Relaxed structures from a DFT study of the aqueous equilibrium [RuO(OH)4] ⇌ [RuO3(OH)(H2O)]⁻ + H⁺

They can include metastable forms and fragments. Learned potentials proposed many of the starting structures.

A dissolved species with 12 outer waters (28 H, 17 O and 1 Ru atoms, triplet), relaxed in B3LYP-D4 in a continuum of water:
46
pbc="F F F"
Ru 0.288 1.636 0.755
O 0.015 2.601 2.143
O 1.416 0.133 0.807
O 2.058 2.722 0.26
O -0.402 2.283 -0.672
O -1.226 0.465 1.14
H -1.303 -0.139 0.356
H 2.21 2.592 -0.734
H 2.849 2.315 0.706
H 0.981 -0.707 1.163
O 0.406 0.302 -2.997
H -0.333 -0.055 -2.444
H 0.2 0.053 -3.91
O 0.478 -2.187 1.652
H 0.368 -2.636 0.778
H -0.421 -2.084 1.999
O 2.263 -1.148 -1.555
H 2.07 -0.676 -0.715
H 1.676 -0.684 -2.198
O -4.691 0.257 3.191
H -5.202 -0.563 3.113
H -3.767 -0.035 3.396
O -1.37 -0.877 -1.251
H -2.351 -0.928 -1.357
H -1.016 -1.788 -1.205
O -4.092 -0.561 -1.301
H -4.085 0.089 -0.55
H -4.64 -1.298 -0.993
O -3.836 1.279 0.724
H -2.874 1.126 0.88
H -4.253 0.948 1.552
O 3.907 1.161 1.463
H 3.176 0.522 1.323
H 4.609 0.88 0.856
O -2.036 -0.344 3.579
H -1.671 -0.109 2.686
H -1.836 -1.285 3.698
O 0.351 -3.06 -0.935
H 0.489 -3.961 -1.264
H 1.121 -2.525 -1.248
O 2.378 2.266 -2.302
H 1.643 1.667 -2.552
H 3.179 1.691 -2.332
O 4.454 0.407 -2.251
H 3.785 -0.262 -1.97
H 5.034 0.52 -1.483

A dissolved species with 12 outer waters (28 H, 17 O and 1 Ru atoms, triplet), relaxed in B3LYP-D4 in a continuum of water:
46
pbc="F F F"
Ru -0.795 0.669 0.572
O -1.01 2.012 1.628
O 0.478 -0.647 0.802
O 0.842 1.739 -0.276
O -1.662 0.764 -0.914
O -2.12 -0.359 1.547
H -2.317 -1.218 1.101
H 1.257 1.228 -1.023
H 1.533 1.838 0.45
H 0.17 -1.52 1.211
O -0.104 -3.057 1.675
H 0.534 -3.476 1.045
H -0.987 -3.161 1.253
O -2.493 -2.829 0.333
H -2.284 -2.589 -0.61
H -3.332 -3.312 0.318
O -1.784 -1.898 -2.098
H -0.819 -2.075 -2.204
H -1.821 -0.96 -1.831
O -1.551 4.351 -0.03
H -1.383 5.16 0.477
H -1.361 3.621 0.591
O -0.734 -1.132 3.806
H -1.318 -0.813 3.075
H -0.333 -1.929 3.416
O 2.48 1.975 1.773
H 2.029 1.515 2.528
H 3.314 1.497 1.649
O 1.202 0.84 3.912
H 0.532 0.113 3.856
H 1.801 0.578 4.625
O 0.96 -2.264 -2.32
H 1.202 -2.662 -3.17
H 1.267 -1.324 -2.375
O -0.551 1.693 -3.367
H -0.391 2.629 -3.089
H -1.069 1.329 -2.622
O -0.156 4.261 -2.421
H -0.616 4.291 -1.547
H 0.782 4.376 -2.209
O 1.628 -3.97 -0.248
H 2.557 -3.843 -0.005
H 1.463 -3.327 -0.979
O 1.62 0.391 -2.456
H 0.893 0.859 -2.952
H 2.449 0.636 -2.895

A dissolved species with 12 outer waters (28 H, 17 O and 1 Ru atoms, triplet), relaxed in B3LYP-D4 in a continuum of water:
46
pbc="F F F"
Ru -0.636 1.301 -0.102
O -1.737 2.248 0.811
O 0.6 0.127 0.659
O 0.881 2.765 0.159
O -0.62 1.671 -1.774
O -1.911 -0.177 -0.269
H -1.461 -0.851 -0.845
H 1.699 2.431 -0.333
H 1.141 2.906 1.123
H 0.268 -0.796 0.895
O 1.714 -1.977 3.643
H 2.043 -1.089 3.367
H 1.308 -1.837 4.512
O 1.565 3.059 2.681
H 2.252 3.73 2.814
H 2.016 2.189 2.802
O 2.491 0.472 2.564
H 1.879 0.385 1.791
H 3.385 0.418 2.193
O -2.618 -1.437 2.001
H -3.332 -2.06 1.798
H -2.455 -0.94 1.156
O -2.556 -1.568 -3.847
H -3.128 -2.34 -3.971
H -3.085 -0.939 -3.296
O -3.794 0.262 -2.184
H -4.658 -0.018 -1.847
H -3.173 0.167 -1.417
O -0.052 -2.273 1.563
H -0.98 -2.116 1.864
H 0.52 -2.255 2.37
O 1.804 -0.4 -2.573
H 2.46 -1.093 -2.738
H 0.969 -0.884 -2.353
O -0.529 -1.757 -1.996
H -1.2 -1.85 -2.712
H -0.372 -2.649 -1.604
O 2.855 1.748 -1.231
H 3.556 1.405 -0.655
H 2.465 0.948 -1.669
O 0.102 -4 -0.543
H 0.051 -3.475 0.294
H -0.57 -4.692 -0.451
O -0.102 5.186 -0.91
H 0.669 5.702 -1.187
H 0.274 4.353 -0.554

A dissolved species with 12 outer waters (28 H, 17 O and 1 Ru atoms, triplet), relaxed in B3LYP-D4 in a continuum of water:
46
pbc="F F F"
Ru -0.295 1.769 -1.348
O -1.589 2.734 -0.752
O 0.971 0.929 -0.258
O 0.983 3.469 -1.144
O -0.052 1.842 -3.043
O -1.401 0.187 -1.349
H -0.966 -0.582 -1.809
H 1.86 3.347 -1.615
H 1.183 3.626 -0.172
H 0.718 0.033 0.117
O -1.362 -0.024 2.545
H -0.607 -0.459 2.087
H -2.087 -0.068 1.866
O -0.709 -3.428 -0.134
H -0.368 -4.322 0.019
H -1.602 -3.397 0.298
O -2.362 -2.362 3.675
H -1.955 -1.504 3.401
H -1.633 -2.881 4.046
O -0.347 -2.004 -2.51
H -0.426 -2.598 -1.732
H 0.62 -1.896 -2.672
O -1.063 2.72 2.188
H -1.446 2.797 1.295
H -1.102 1.752 2.379
O 1.365 3.737 1.468
H 0.513 3.361 1.816
H 1.393 4.649 1.795
O 0.568 -1.341 1.024
H 0.159 -2.145 0.61
H 1.41 -1.632 1.406
O 3.252 3.063 -2.46
H 3.999 3.583 -2.126
H 3.436 2.132 -2.186
O 2.325 -1.627 -3.095
H 2.863 -2.415 -2.922
H 2.735 -0.913 -2.55
O -3.076 -3.068 1.139
H -2.864 -2.927 2.098
H -3.796 -3.717 1.112
O 3.317 0.466 -1.579
H 2.52 0.634 -1.019
H 4.024 0.225 -0.961
O -3.227 -0.31 0.569
H -2.584 -0.149 -0.168
H -3.291 -1.285 0.648

A dissolved species with 12 outer waters (28 H, 17 O and 1 Ru atoms, triplet), relaxed in B3LYP-D4 in a continuum of water:
46
pbc="F F F"
Ru -1.935 -0.123 0.029
O -3.128 0.634 0.999
O -0.073 0.085 0.202
O -1.847 1.635 -1.135
O -2.569 -0.98 -1.308
O -1.88 -1.641 1.267
H -1.258 -2.343 0.955
H -1.244 1.555 -1.945
H -1.477 2.374 -0.559
H 0.397 -0.542 0.832
O 0.654 -3.438 -2.077
H 0.894 -2.483 -2.195
H 1.459 -3.932 -2.293
O -0.004 -3.542 0.544
H -0.11 -4.461 0.832
H 0.239 -3.576 -0.421
O 1.406 3.504 -2.44
H 1.618 3.089 -1.574
H 2.251 3.545 -2.912
O 1.806 2.066 -0.102
H 2.152 2.276 0.778
H 1.094 1.395 0.037
O -0.279 1.46 -3.225
H 0.241 0.648 -3.022
H 0.348 2.204 -3.054
O 3.485 0.548 -1.737
H 3.011 1.124 -1.093
H 4.134 0.058 -1.209
O 1.366 -1.538 1.748
H 2.296 -1.489 1.479
H 1.019 -2.389 1.381
O -0.684 -0.466 3.459
H 0.221 -0.708 3.19
H -1.223 -0.915 2.764
O 1.101 -0.751 -2.23
H 2.023 -0.41 -2.134
H 0.68 -0.512 -1.377
O -1.007 2.242 2.974
H -0.456 2.68 3.639
H -0.87 1.273 3.125
O -0.825 3.437 0.505
H 0.116 3.367 0.266
H -0.883 2.993 1.388
O -4.349 -2.749 1.597
H -4.46 -2.86 2.553
H -3.451 -2.346 1.495

A dissolved species with 12 outer waters (28 H, 17 O and 1 Ru atoms, triplet), relaxed in B3LYP-D4 in a continuum of water:
46
pbc="F F F"
Ru -1.215 0.367 0.903
O -1.633 1.553 2.073
O 0.354 -0.642 0.933
O -0.005 1.843 -0.038
O -2.225 0.349 -0.492
O -2.149 -1.002 1.898
H -2.048 -1.887 1.459
H 0.485 1.46 -0.827
H 0.711 2.131 0.606
H 0.355 -1.472 1.496
O 1.463 2.211 -4.238
H 1.969 1.872 -4.992
H 0.527 1.927 -4.404
O -0.752 -1.193 4.299
H -1.362 -1.09 3.529
H -0.241 -0.358 4.304
O 1.381 0.705 -1.978
H 2.192 0.5 -1.471
H 1.615 1.253 -2.768
O 1.952 2.378 1.687
H 2.512 1.65 1.339
H 1.584 2.034 2.531
O -0.735 -0.894 -2.648
H 0.105 -0.44 -2.397
H -1.378 -0.534 -2.007
O -2.342 2.613 -2.246
H -2.308 1.868 -1.612
H -1.725 3.265 -1.878
O 0.531 -2.79 2.529
H 1.442 -3.058 2.724
H 0.194 -2.318 3.334
O 0.547 1.38 3.947
H -0.284 1.645 3.508
H 0.603 1.931 4.743
O -0.683 -3.471 -1.686
H -0.654 -2.553 -2.056
H 0.24 -3.768 -1.682
O -1.646 -3.511 0.905
H -0.84 -3.503 1.459
H -1.308 -3.481 -0.023
O 2.913 0.14 0.288
H 2.036 -0.234 0.539
H 3.566 -0.533 0.532
O -1.132 1.335 -4.418
H -1.582 1.866 -3.719
H -1.028 0.46 -3.988
